Simulation summary

kesterite Cu2ZnSnSe4 in I-4; r²SCAN + spin-orbit coupling (remark: The undoped crystal's own electrons and holes change the coefficient by 10 μV/K or more up to 10¹⁹ per cm³ at 300 K, up to 10²⁰ at 600 K and up to 10²⁰ at 900 K, and the second set's often at heavier doping and lower temperature too. Those values, of which some even have their sign reversed, hang on the gap, and on giving electrons and holes the same relaxation time. r2SCAN usually makes a gap too narrow. HSE06 gives these bands a gap of 0.75 eV); 300 K intrinsic carrier concentration 4.8e+17 per cm³; 600 K intrinsic carrier concentration 3.7e+18 per cm³; 900 K intrinsic carrier concentration 1.5e+19 per cm³
YbCuBi in P63mc; r²SCAN + spin-orbit coupling (remark: The undoped crystal's own electrons and holes change the coefficient by 10 μV/K or more up to 10²¹ per cm³ at 300 K, up to 10²¹ at 600 K and up to 10²¹ at 900 K, and the second set's often at heavier doping and lower temperature too. Those values, of which some even have their sign reversed, hang on the overlap, and on giving electrons and holes the same relaxation time. r2SCAN can close a real gap. HSE06 gives these bands no gap); 300 K intrinsic carrier concentration 7.7e+20 per cm³; 600 K intrinsic carrier concentration 1.4e+21 per cm³; 900 K intrinsic carrier concentration 2.1e+21 per cm³
Zr2Ni2InSb in I-42d; r²SCAN + spin-orbit coupling (remark: The undoped crystal's own electrons and holes change the coefficient by 10 μV/K or more up to 10¹⁹ per cm³ at 600 K and up to 10²⁰ at 900 K, and the second set's often at heavier doping and lower temperature too. Those values, of which some even have their sign reversed, hang on the gap, and on giving electrons and holes the same relaxation time. HSE06 gives these bands a gap of 0.58 eV); 300 K intrinsic carrier concentration 1.2e+15 per cm³; 600 K intrinsic carrier concentration 1.2e+18 per cm³; 900 K intrinsic carrier concentration 1.5e+19 per cm³
AgCuAl2Te4 in I-4; r²SCAN + spin-orbit coupling; 900 K intrinsic carrier concentration 3.4e+15 per cm³
BiPdSbO6 in P-31c; r²SCAN + spin-orbit coupling (remark: The undoped crystal's own electrons and holes change the coefficient by 10 μV/K or more up to 10¹⁸ per cm³ at 900 K, and the second set's often at heavier doping and lower temperature too. Those values hang on the gap, and on giving electrons and holes the same relaxation time. r2SCAN usually makes a gap too narrow. HSE06 gives these bands a gap of 2.10 eV); 900 K intrinsic carrier concentration 1.6e+17 per cm³
Tl3BSe3 in P21/m; HSE06 + spin-orbit coupling; 600 K intrinsic carrier concentration 1.3e+15 per cm³; 900 K intrinsic carrier concentration 9.5e+16 per cm³
Ta2Ni3S8 in Pbam; r²SCAN + spin-orbit coupling (remark: The undoped crystal's own electrons and holes change the coefficient by 10 μV/K or more up to 10¹⁹ per cm³ at 600 K and up to 10²⁰ at 900 K, and the second set's often at heavier doping and lower temperature too. Those values, of which some even have their sign reversed, hang on the gap, and on giving electrons and holes the same relaxation time. r2SCAN usually makes a gap too narrow. HSE06 gives these bands a gap of 1.08 eV); 600 K intrinsic carrier concentration 4.7e+17 per cm³; 900 K intrinsic carrier concentration 8.5e+18 per cm³
BiSb3Te6 in R3m; HSE06 + spin-orbit coupling; 300 K intrinsic carrier concentration 6.3e+17 per cm³; 600 K intrinsic carrier concentration 7e+18 per cm³; 900 K intrinsic carrier concentration 2.2e+19 per cm³
Ba3CrN3 in P63/m; HSE06 + spin-orbit coupling; 300 K intrinsic carrier concentration 1.1e+20 per cm³; 600 K intrinsic carrier concentration 1.7e+20 per cm³; 900 K intrinsic carrier concentration 2.4e+20 per cm³
Ba3Cd2Sb4 in C2/m; r²SCAN + spin-orbit coupling (remark: The undoped crystal's own electrons and holes change the coefficient by 10 μV/K or more up to 10²⁰ per cm³ at 300 K, up to 10²⁰ at 600 K and up to 10²¹ at 900 K, and the second set's often at heavier doping and lower temperature too. Those values, of which some even have their sign reversed, hang on the overlap, and on giving electrons and holes the same relaxation time. r2SCAN can close a real gap. HSE06 gives these bands no gap); 300 K intrinsic carrier concentration 7.3e+19 per cm³; 600 K intrinsic carrier concentration 1.2e+20 per cm³; 900 K intrinsic carrier concentration 1.8e+20 per cm³
Ba5PtSe4 in I4/mmm; HSE06 + spin-orbit coupling; 900 K intrinsic carrier concentration 2e+15 per cm³
half-Heusler TaRuSb; r²SCAN + spin-orbit coupling (remark: The undoped crystal's own electrons and holes change the coefficient by 10 μV/K or more up to 10¹⁹ per cm³ at 900 K, and the second set's often at heavier doping and lower temperature too. Those values hang on the gap, and on giving electrons and holes the same relaxation time. HSE06 gives these bands a gap of 1.27 eV); 600 K intrinsic carrier concentration 3.4e+16 per cm³; 900 K intrinsic carrier concentration 1e+18 per cm³
ordered BaTe0.5Se0.5 in R-3m; r²SCAN + spin-orbit coupling; 900 K intrinsic carrier concentration 1.3e+15 per cm³
Ag2CuAsS4 in I-4; HSE06 + spin-orbit coupling; 900 K intrinsic carrier concentration 2e+16 per cm³
RbAg3S2 in C2/m; r²SCAN + spin-orbit coupling (remark: The undoped crystal's own electrons and holes change the coefficient by 10 μV/K or more up to 10¹⁸ per cm³ at 600 K and up to 10¹⁹ at 900 K, and the second set's often at heavier doping and lower temperature too. Those values, of which some even have their sign reversed, hang on the gap, and on giving electrons and holes the same relaxation time. r2SCAN usually makes a gap too narrow. HSE06 gives these bands a gap of 1.15 eV); 300 K intrinsic carrier concentration 1.9e+14 per cm³; 600 K intrinsic carrier concentration 1.7e+17 per cm³; 900 K intrinsic carrier concentration 2.2e+18 per cm³
Cu2GaAlSe4 in I-4; HSE06 + spin-orbit coupling; 900 K intrinsic carrier concentration 5.3e+14 per cm³
La5GaSe8 in I-4; HSE06 + spin-orbit coupling; 900 K intrinsic carrier concentration 3.6e+15 per cm³
chalcopyrite BeGeAs2; r²SCAN + spin-orbit coupling (remark: The undoped crystal's own electrons and holes change the coefficient by 10 μV/K or more up to 10¹⁸ per cm³ at 900 K, and the second set's often at heavier doping and lower temperature too. Those values hang on the gap, and on giving electrons and holes the same relaxation time. r2SCAN usually makes a gap too narrow. HSE06 gives these bands a gap of 1.19 eV); 600 K intrinsic carrier concentration 1.1e+16 per cm³; 900 K intrinsic carrier concentration 3.5e+17 per cm³
BiCuZrS4 in Imma; HSE06 + spin-orbit coupling; 600 K intrinsic carrier concentration 8.7e+15 per cm³; 900 K intrinsic carrier concentration 3.4e+17 per cm³
TlBSe3 in Cc; r²SCAN + spin-orbit coupling (remark: The undoped crystal's own electrons and holes change the coefficient by 10 μV/K or more up to 10¹⁸ per cm³ at 900 K, and the second set's often at heavier doping and lower temperature too. Those values hang on the gap, and on giving electrons and holes the same relaxation time. r2SCAN usually makes a gap too narrow. HSE06 gives these bands a gap of 1.56 eV); 600 K intrinsic carrier concentration 2.2e+15 per cm³; 900 K intrinsic carrier concentration 1.5e+17 per cm³
Pt2NiGe in Fmmm; HSE06 + spin-orbit coupling; 300 K intrinsic carrier concentration 5e+20 per cm³; 600 K intrinsic carrier concentration 6.4e+20 per cm³; 900 K intrinsic carrier concentration 8.4e+20 per cm³
CaCuScTe2Se in Cmcm; HSE06 + spin-orbit coupling; 600 K intrinsic carrier concentration 8.3e+15 per cm³; 900 K intrinsic carrier concentration 2.7e+17 per cm³
ScSe2 in C2/m; HSE06 + spin-orbit coupling; 600 K intrinsic carrier concentration 1e+16 per cm³; 900 K intrinsic carrier concentration 3.4e+17 per cm³
SrAg4Sb2 in R-3m; HSE06 + spin-orbit coupling; 300 K intrinsic carrier concentration 3.7e+20 per cm³; 600 K intrinsic carrier concentration 4e+20 per cm³; 900 K intrinsic carrier concentration 4.3e+20 per cm³
K2Ni3S4 in Fddd; r²SCAN + spin-orbit coupling (remark: The undoped crystal's own electrons and holes change the coefficient by 10 μV/K or more up to 10¹⁸ per cm³ at 600 K and up to 10¹⁹ at 900 K, and the second set's often at heavier doping and lower temperature too. Those values, of which some even have their sign reversed, hang on the gap, and on giving electrons and holes the same relaxation time. r2SCAN usually makes a gap too narrow. HSE06 gives these bands a gap of 2.20 eV); 600 K intrinsic carrier concentration 6.9e+16 per cm³; 900 K intrinsic carrier concentration 3.1e+18 per cm³
Ba2ZrSe2S2 in I4/mmm; HSE06 + spin-orbit coupling; 600 K intrinsic carrier concentration 3.1e+15 per cm³; 900 K intrinsic carrier concentration 1.9e+17 per cm³
TlPt2Se3 in P-3m1; r²SCAN + spin-orbit coupling (remark: The undoped crystal's own electrons and holes change the coefficient by 10 μV/K or more up to 10¹⁸ per cm³ at 600 K and up to 10¹⁹ at 900 K, and the second set's often at heavier doping and lower temperature too. Those values hang on the gap, and on giving electrons and holes the same relaxation time. r2SCAN usually makes a gap too narrow. HSE06 gives these bands a gap of 0.92 eV); 600 K intrinsic carrier concentration 1.8e+17 per cm³; 900 K intrinsic carrier concentration 3.8e+18 per cm³
rhombohedral Sb2Se3; HSE06 + spin-orbit coupling; 300 K intrinsic carrier concentration 3.3e+16 per cm³; 600 K intrinsic carrier concentration 8.2e+17 per cm³; 900 K intrinsic carrier concentration 4.2e+18 per cm³
SrAgSF in P4/nmm; r²SCAN + spin-orbit coupling; 900 K intrinsic carrier concentration 3.3e+15 per cm³
marcasite-type RuSb2 in Pnnm; r²SCAN + spin-orbit coupling (remark: The undoped crystal's own electrons and holes change the coefficient by 10 μV/K or more up to 10¹⁸ per cm³ at 300 K, up to 10²⁰ at 600 K and up to 10²⁰ at 900 K, and the second set's often at heavier doping and lower temperature too. Those values hang on the gap, and on giving electrons and holes the same relaxation time. HSE06 gives these bands a gap of 0.52 eV); 300 K intrinsic carrier concentration 8.2e+17 per cm³; 600 K intrinsic carrier concentration 1.5e+19 per cm³; 900 K intrinsic carrier concentration 6.2e+19 per cm³
Ag2ZnSnTe4 in I-4; r²SCAN + spin-orbit coupling (remark: The undoped crystal's own electrons and holes change the coefficient by 10 μV/K or more up to 10¹⁹ per cm³ at 600 K and up to 10¹⁹ at 900 K, and the second set's often at heavier doping and lower temperature too. Those values, of which some even have their sign reversed, hang on the gap, and on giving electrons and holes the same relaxation time. r2SCAN usually makes a gap too narrow. HSE06 gives these bands a gap of 0.69 eV); 300 K intrinsic carrier concentration 7.7e+15 per cm³; 600 K intrinsic carrier concentration 6.5e+17 per cm³; 900 K intrinsic carrier concentration 5.1e+18 per cm³
Zr2TiNi4Sb4 in I-42m; r²SCAN + spin-orbit coupling (remark: The undoped crystal's own electrons and holes change the coefficient by 10 μV/K or more up to 10¹⁸ per cm³ at 600 K and up to 10¹⁹ at 900 K, and the second set's often at heavier doping and lower temperature too. Those values, of which some even have their sign reversed, hang on the gap, and on giving electrons and holes the same relaxation time. HSE06 gives these bands a gap of 0.69 eV); 300 K intrinsic carrier concentration 3.3e+14 per cm³; 600 K intrinsic carrier concentration 4.3e+17 per cm³; 900 K intrinsic carrier concentration 7.1e+18 per cm³